Simulation summary

formula  system  method  room-temperature width of the acceptor's emission band [eV]  defect's Huang-Rhys factor
rhombohedral double perovskite lead scandium tantalate  Tl-on-Pb substitution  r2SCAN meta-GGA  0.60  24.0